- CsCrVCl6 [P312]: PET-OMat-S (machine-learned potential) formation enthalpy -1.6 eV per atom
- monoclinic V2CuGa [P21/m, no. 11]: PET-OMat-S (machine-learned potential) formation enthalpy -0.1 eV per atom
- tetragonal MnFeCoPd [P4mm, no. 99]: GAM (remark: doubtful: it includes the strain energy of another functional's geometry) formation enthalpy 0.1 eV per atom
- Hf4S7Se [Cm], sheet, 1 layer: rVV10 formation enthalpy -1.6 eV per atom
- trigonal CsYMnBr6 [P312, no. 149]: r2SCAN+rVV10 formation enthalpy -2.0 eV per atom
- monoclinic ZrTi3Co2Ge2 [Pm, no. 6]: r2SCAN formation enthalpy -0.5 eV per atom
- tetragonal Sr2Ca [I4/mmm, no. 139]: r2SCAN formation enthalpy 0.0 eV per atom
- orthorhombic GeSeTe [I212121, no. 24]: optB86b-vdW (remark: doubtful: it includes the strain energy of another functional's geometry) formation enthalpy -0.1 eV per atom
- rhombohedral La8As5S3 [R-3m, no. 166]: PBEsol formation enthalpy -1.8 eV per atom
- orthorhombic Cs2Pt3Te4 [Fmmm, no. 69]: HSE06 (remark: doubtful: it includes the strain energy of another functional's geometry) formation enthalpy -0.8 eV per atom
- tetragonal CaScSb [I4/mmm, no. 139]: OFR2 (remark: doubtful: it includes the strain energy of another functional's geometry) formation enthalpy -0.9 eV per atom
- chalcopyrite ZnSiAs2: vdW-DF2 (remark: doubtful: it includes the strain energy of another functional's geometry) formation enthalpy -0.1 eV per atom; vs expt.: formation enthalpy -92.9 kJ/mol
- Cd4HgSTe4 [R3m]: r2SCAN formation enthalpy -0.5 eV per atom
- trigonal TiSn2S6 [P-31m, no. 162], two-dimensional (2D) nanosheet, 1-layer: PET-OMat-S (machine-learned potential) (remark: doubtful: it includes the strain energy of another functional's geometry) formation enthalpy -0.6 eV per atom
- monoclinic MoNiB2 [P21/m, no. 11]: LDA (remark: doubtful: it includes the strain energy of another functional's geometry) formation enthalpy -0.4 eV per atom
- orthorhombic YLu2Ni3In3 [Amm2, no. 38]: PBEsol formation enthalpy -0.5 eV per atom
- tetragonal TiRu5Al4 [P4/mmm, no. 123]: HSE06 (remark: doubtful: it includes the strain energy of another functional's geometry) formation enthalpy -0.9 eV per atom
- trigonal Pd3AgAu4In4 [P3m1, no. 156]: r2SCAN formation enthalpy -0.3 eV per atom
- tetragonal Al7RhNi6Ag2 [I-42m, no. 121]: r2SCAN (remark: doubtful: it includes the strain energy of another functional's geometry) formation enthalpy -0.4 eV per atom
- tetragonal La4HfAs5 [I4, no. 79]: HSE06 (remark: doubtful: it includes the strain energy of another functional's geometry) formation enthalpy -1.6 eV per atom
- orthorhombic RbKC2 [Pnma, no. 62]: rev-vdW-DF2 (remark: doubtful: it includes the strain energy of another functional's geometry) formation enthalpy 0.2 eV per atom
- tetragonal RuNi4Al5 [P4/mmm, no. 123]: HSE06 (remark: doubtful: it includes the strain energy of another functional's geometry) formation enthalpy -0.8 eV per atom
- monoclinic Zr2Pt2Te3Se5 [Pm, no. 6]: vdW-DF-cx (remark: doubtful: it includes the strain energy of another functional's geometry) formation enthalpy -0.8 eV per atom
- Pd3Ag2S [P4132]: r2SCAN formation enthalpy -0.2 eV per atom
- tetragonal Na2TlPS4 [I-42m, no. 121]: PBEsol formation enthalpy -0.7 eV per atom
- InAl2GaP3Sb [Pm]: PBEsol formation enthalpy -0.3 eV per atom
- tetragonal Ti2CrSi2 [P4/mbm, no. 127]: PBEsol formation enthalpy -0.7 eV per atom
- Nb2Si [I4/mcm]: HSE06 (remark: doubtful: it includes the strain energy of another functional's geometry) formation enthalpy -0.7 eV per atom
- tetragonal Ba3Sr4 [I4/mmm, no. 139]: vdW-DF3-opt1 (remark: doubtful: it includes the strain energy of another functional's geometry) formation enthalpy 0.0 eV per atom
- tetragonal GaAlBi2 [I-42d, no. 122]: PBEsol formation enthalpy 0.1 eV per atom
- MnFe4Ni [Amm2]: PBEsol formation enthalpy 0.1 eV per atom
- ZrTaNb2 [P4/mmm]: LDA formation enthalpy 0.0 eV per atom